IGZO (InGaZnO₄) (#10), Zn_In center, ordered-cation model, ground-state structure for each q; HSEsol (remark: the supercell may bias an open shell's anisotropy; not checked against measurements); rate of change of the formation energy with equibiaxial tensile strain in (001), charge +1, Fermi level at the top of the valence band: 89 meV/%; linear coefficient of E_f(ε) for uniaxial stress in the [100] direction, ε > 0 in tension, charge state +1, ε_F at the VBM: 39 meV/%
α-aluminium oxide (#167), V_Al-Hᵢ pair, most stable geometry for each charge state; r2SCAN (remark: the spin is unsure; the supercell may bias an open shell's anisotropy; not checked against measurements); dE_f/dε for biaxial strain in the (001) plane, tension positive, q = 0: -33 meV/%; strain derivative of the defect formation energy for uniaxial stress along [100] (tensile strain positive), charge state 0, minimum over defect orientations: -21 meV/%; dE_f/dε for uniaxial stress ∥ [100] (ε > 0 in tension, q = 0, max. over orientations): 5 meV/%
m-hafnium dioxide, V_O-Hᵢ pair, most stable geometry for each charge state; r2SCAN (remark: the supercell may bias an open shell's anisotropy; not checked against measurements); rate of change of the formation energy with equibiaxial tensile strain in (001), charge -2, Fermi level at the top of the valence band: -134 meV/%; linear coefficient of E_f(ε) for uniaxial stress in the [100] direction, ε > 0 in tension, charge state -2, ε_F at the VBM: -115 meV/%
alpha-quartz silicon dioxide, C_Si-Cuᵢ pair, most stable geometry for each charge state; HSE06 (remark: the supercell may bias an open shell's anisotropy; not checked against measurements); rate of change of the formation energy with equibiaxial tensile strain in (001), charge +2, Fermi level at the top of the valence band: 33 meV/%; lowest slope of formation energy vs. tensile strain among defect orientations, uniaxial stress along [100], charge +2, Fermi level at the valence band maximum: -7 meV/%; max. dE_f/dε over orientations (uniaxial stress ∥ [100], tensile ε > 0, q = +2, E_F = E_VBM): 44 meV/%